Simulation summary

| formula | system | functional | remark | result |
|---|---|---|---|---|
| amorphous hydrogenated silicon carbonitride (a-SiCN:H) containing 39 at.% hydrogen (Si36N22C28H54 model) | reaction Si-C + CH3OH → Si-OCH3 + H-C of one molecule with one Si-C bond, transition state for one representative 1.89 Å Si–C bond, attacked Si coordinated by 3 N and 1 C, leaving C by 2 H and 2 Si at 107°, 110° and 115° to that bond | r²SCAN+rVV10 | the glass is a bond-switching model | partial-Hessian imaginary frequency (remaining host atoms fixed) 1164 cm⁻¹; Si(attacked)–C(leaving) distance 2.31 Å; distance from the molecule-derived O to the attacked Si site 1.90 Å; internuclear distance r from the transferred H to the O of the attacking molecule 1.21 Å; r(leaving C···transferred H) 1.34 Å |
| amorphous hydrogenated silicon carbide (a-SiC:H) containing 42 at.% hydrogen (Si40C44H60 model) | reaction Si-H + HF → Si-F + H2 of one molecule with one Si-H bond, at one 1.49 Å bond picked for a low transition state, with the attacked Si bonded to H at 1.49, C at 1.85, C at 1.93 and C at 1.97 Å, and the leaving H to 1 Si, at the transition state | r²SCAN+rVV10 | the glass is a bond-switching model | partial-Hessian imaginary frequency (remaining host atoms fixed) 758 cm⁻¹; Si(attacked)–H(leaving) distance 1.73 Å; distance from the molecule-derived F to the attacked Si site 2.10 Å; internuclear distance r from the transferred H to the F of the attacking molecule 1.24 Å; distance between the leaving H and the transferred H 0.93 Å |
| low-k organosilicate glass (SiCOH) with a 1:1 CH3:Si ratio (Si22C22O33H66 supercell) | reaction Si-O + H2 → Si-H + H-O of one molecule with one Si-O bond, in the TS for cleavage of one 1.63 Å bond selected for a low saddle-point energy, between the attacked Si (bonded to 3 O, 1 C) and the leaving O (bonded to 2 Si, bond angle 132°) | r²SCAN+rVV10 | the glass is a bond-switching model | partial-Hessian imaginary frequency (remaining host atoms fixed) 863 cm⁻¹; Si(attacked)–O(leaving) distance 1.81 Å; distance of the molecule's attacking hydrogen atom from the attacked silicon atom 1.74 Å; distance between the molecule's attacking and transferred hydrogen atoms 1.25 Å; r(leaving O···transferred H) 1.07 Å |
| methylated silica glass (SiCOH) with three Si atoms for every two methyl groups (simulation cell Si27C18O45H54) | reaction Si-CH3 + H2 → Si-H + CH4 of one molecule with one Si-CH3 bond, at the TS, single site selected for low ETS, initial d(Si–C) = 1.83 Å, attacked Si bonded to 3 O + 1 C, leaving C to 3 H + 1 Si at θ = 110°, 111°, 113° from this bond | r²SCAN+rVV10 | the glass is a bond-switching model; other bonds change too | partial-Hessian imaginary frequency (remaining host atoms fixed) 1309 cm⁻¹; Si(attacked)–C(leaving) distance 2.15 Å; distance of the molecule's attacking hydrogen atom from the attacked silicon atom 1.66 Å; distance between the molecule's attacking and transferred hydrogen atoms 1.12 Å; r(leaving C···transferred H) 1.37 Å |